Computed values

LaRhSn (P-62m, hexagonal) / phonons alone in r2SCAN, at 300 K / mean free path of electrons at 300 K in r2SCAN 2.3 nm
PrNiAs (P63/mmc, hexagonal) / phonons alone in r2SCAN, at 300 K / mean free path of electrons at 300 K in r2SCAN 5.4 nm
NaZnGe (Imm2, orthorhombic) / phonons alone in r2SCAN, at 300 K / mean free path of electrons at 300 K in r2SCAN 3.3 nm
NbTcAl (P4/nmm, tetragonal) / phonons alone in r2SCAN, at 300 K / mean free path of electrons at 300 K in r2SCAN 11.9 nm
Sc2MgZn3 (P-3m1) / phonons alone in r2SCAN, at 300 K / mean free path of electrons at 300 K in r2SCAN 5.7 nm
BiPtSe (P213, cubic) / phonons alone in r2SCAN, at 300 K / mean free path of electrons at 300 K in r2SCAN 5.6 nm
ThIr2Ge2 (P4/nmm, tetragonal) / phonons alone in r2SCAN, at 300 K / mean free path of electrons at 300 K in r2SCAN 2.9 nm
BaMg3Hg2 (C2/m, monoclinic) / phonons alone in r2SCAN, at 300 K / mean free path of electrons at 300 K in r2SCAN 4.8 nm
Li4Mg (R-3m, rhombohedral) / phonons alone in r2SCAN, at 300 K / mean free path of electrons at 300 K in r2SCAN 13.0 nm
MgAg3 (I4/mmm) / phonons alone in r2SCAN, at 300 K / mean free path of electrons at 300 K in r2SCAN 30.6 nm
LuHf5Si4 (Amm2, orthorhombic) / phonons alone in r2SCAN, at 300 K / mean free path of electrons at 300 K in r2SCAN 3.6 nm
ordered W0.2Mo0.8 (C2/m, monoclinic) / phonons alone in r2SCAN, at 300 K / mean free path of electrons at 300 K in r2SCAN 13.6 nm
In3Se4 (R-3m, rhombohedral) / phonons alone in r2SCAN, at 300 K / mean free path of electrons at 300 K in r2SCAN 5.1 nm
ordered Hf0.25Ti0.75N (Cmmm, orthorhombic) / phonons alone in r2SCAN, at 300 K / mean free path of electrons at 300 K in r2SCAN 3.2 nm
La3PbC (Pm-3m) / phonons alone in r2SCAN, at 300 K / mean free path of electrons at 300 K in r2SCAN 2.8 nm
Ho3N2Se (P63/mmc) / phonons alone in r2SCAN, at 300 K / mean free path of electrons at 300 K in r2SCAN 10.3 nm
W5Mo3 (P4/mmm) / phonons alone in r2SCAN, at 300 K / mean free path of electrons at 300 K in r2SCAN 16.1 nm
Ti6C5 (C2/m, monoclinic) / phonons alone in r2SCAN, at 300 K / mean free path of electrons at 300 K in r2SCAN 12.2 nm
NaCaIn4 (P-6m2) / phonons alone in r2SCAN, at 300 K / mean free path of electrons at 300 K in r2SCAN 9.5 nm
V3GeC (Cmcm, orthorhombic) / phonons alone in r2SCAN, at 300 K / mean free path of electrons at 300 K in r2SCAN 3.1 nm
Hf6ON2 (P-31m, trigonal) / phonons alone in r2SCAN, at 300 K / mean free path of electrons at 300 K in r2SCAN 4.7 nm
Nb2O3 (C2/c, monoclinic) / phonons alone in r2SCAN, at 300 K / mean free path of electrons at 300 K in r2SCAN 5.4 nm
Hf2TaInC2 (P63/mmc, hexagonal) / phonons alone in r2SCAN, at 300 K / mean free path of electrons at 300 K in r2SCAN 13.1 nm
Zr5Pb3Si (P63/mcm) / phonons alone in r2SCAN, at 300 K / mean free path of electrons at 300 K in r2SCAN 3.9 nm